Calculations on CeNF [R-3m] ([1-100]–[0001] shear strain: +5.4%) with MACE-MPA-0 (machine-learned potential) yield an energy relative to the unstrained cell of 9.105 meV/atom and a shear stress of 3.737 GPa.

Calculations on ZnAuSb [P63mc] (-1.5% biaxial strain in the (0001) plane) with PET-OMat-S (machine-learned potential) yield an energy relative to the unstrained cell of 4.882 meV/atom and a mean in-plane stress, positive in tension of -2.149 GPa.

Calculations on InAlSb2 [R3m] (+1% biaxial strain in the (0001) plane) with PET-OMAD-S (machine-learned potential) yield an energy relative to the unstrained cell of 2.118 meV/atom and a mean in-plane stress, positive in tension of 1.042 GPa.

With DFT-LDA, we obtain for InGaMgO4 (indium gallium magnesium oxide) [R3m] (+1.6% biaxial strain parallel to (0001), zero out-of-plane strain) an energy relative to the unstrained cell of 6.681 meV/atom and a mean in-plane stress, positive in tension of 5.997 GPa.

Calculations on MgCdZn2O4 [R3m] (+1% uniaxial strain along [0001]) with r²SCAN yield an energy relative to the unstrained cell of 0.705 meV/atom and a uniaxial stress, positive in tension of 1.822 GPa.

Calculations on WV3O8 (tungsten vanadium oxide) [P2/m] ([010]–[001] shear strain: +1.2%) with PET-OMat-S (machine-learned potential) (remark: doubtful: it relaxed to a cell whose proportions differ from the given one's by over 8%) yield an energy relative to the unstrained cell of 0.479 meV/atom and a shear stress of 1.200 GPa.

With MACE-MPA-0 (machine-learned potential), we obtain for LaLuV2O8 (lanthanum lutetium vanadium oxide) [I-4m2] (-2.4% biaxial strain parallel to (100), zero out-of-plane strain) an energy relative to the unstrained cell of 18.84 meV/atom and a mean in-plane stress, positive in tension of -9.317 GPa.

Calculations on dolomite-type MgCdC2O6 [R-3] (-4.5% uniaxial strain parallel to [11-20]) with GGA-PBEsol yield an energy relative to the unstrained cell of 11.11 meV/atom and a uniaxial stress, positive in tension of -7.444 GPa.

With r²SCAN, we obtain for In4Al2P3Sb2As [R3] (under biaxial strain of -1.5% in the (10-10) plane) an energy relative to the unstrained cell of 4.680 meV/atom and a mean in-plane stress, positive in tension of -1.837 GPa.

With r2SCAN+rVV10, we obtain for SnBr2 [Pnma] (-1.5% uniaxial strain along [001]) an energy relative to the unstrained cell of 0.281 meV/atom and a uniaxial stress, positive in tension of -0.185 GPa.

Calculations on PF3 [Ama2] (under biaxial strain of +1.5% in the (100) plane) with rev-vdW-DF2 yield an energy relative to the unstrained cell of -0.447 meV/atom and a mean in-plane stress, positive in tension of 0.242 GPa.

With r²SCAN, we obtain for BaSr3Zr4O12 (barium strontium zirconium oxide) [P-42m] (+1% biaxial strain parallel to (001), zero out-of-plane strain) an energy relative to the unstrained cell of 2.916 meV/atom and a mean in-plane stress, positive in tension of 3.309 GPa.

With r²SCAN, we obtain for Ti6Fe2Co3Ir intermetallic [I4mm] (-4.5% biaxial strain parallel to (110), zero out-of-plane strain) (remark: doubtful) an energy relative to the unstrained cell of 73.92 meV/atom and a mean in-plane stress, positive in tension of -21.29 GPa.

With PET-OMAD-S+D3(BJ) (machine-learned potential), we obtain for Ta2O5 [Pbam] (-2% uniaxial strain along [100]) an energy relative to the unstrained cell of 0.377 meV/atom and a uniaxial stress, positive in tension of -0.382 GPa.

Calculations on RaSb2O6 [P-31m] (+1.5% biaxial strain in the (0001) plane) with r²SCAN yield an energy relative to the unstrained cell of 5.614 meV/atom and a mean in-plane stress, positive in tension of 3.787 GPa.

Calculations on rhombohedral BaBiO3 ([0001]–[11-20] shear strain: +1.2%) with PET-MAD-S 1.6 (machine-learned potential) yield an energy relative to the unstrained cell of 0.175 meV/atom and a shear stress of 0.355 GPa.

With MACE-MPA-0 (machine-learned potential), we obtain for delafossite RhPdO2 (-2.4% uniaxial deformation along [0001], cell otherwise fixed) an energy relative to the unstrained cell of 6.984 meV/atom and a uniaxial stress, positive in tension of -7.670 GPa.

Calculations on PbTi3O7 (lead titanium oxide) [P21/m] (+3% uniaxial strain parallel to [010]) with r²SCAN yield an energy relative to the unstrained cell of 7.303 meV/atom and a uniaxial stress, positive in tension of 6.480 GPa.

With MACE-MPA-0 (machine-learned potential), we obtain for VGe2 (vanadium germanide) [P6222] (under biaxial strain of +1.2% in the (11-20) plane) an energy relative to the unstrained cell of 4.510 meV/atom and a mean in-plane stress, positive in tension of 3.961 GPa.

With PET-OMAD-S (machine-learned potential), we obtain for Ni3In2Se2 shandite (-1% uniaxial strain parallel to [1-100]) an energy relative to the unstrained cell of 0.462 meV/atom and a uniaxial stress, positive in tension of -0.907 GPa.

Calculations on MoGe2 (molybdenum germanide) [P6222] (+1.5% biaxial strain parallel to (0001), zero out-of-plane strain) with HSE yield an energy relative to the unstrained cell of 8.318 meV/atom and a mean in-plane stress, positive in tension of 5.737 GPa.

With PET-OMat-S (machine-learned potential), we obtain for In7GaP2As6 [Pmm2] (under biaxial strain of +2% in the (001) plane) an energy relative to the unstrained cell of 5.067 meV/atom and a mean in-plane stress, positive in tension of 1.420 GPa.

With EAM (force field), we obtain for Ag9Cu [C2/m] (+1% uniaxial strain along [001]) an energy relative to the unstrained cell of 0.387 meV/atom and a uniaxial stress, positive in tension of 0.737 GPa.

Calculations on Pt7Ni4 [P-1] (+1% biaxial strain in the (010) plane) with MEAM (force field) yield an energy relative to the unstrained cell of 2.407 meV/atom and a mean in-plane stress, positive in tension of 2.790 GPa.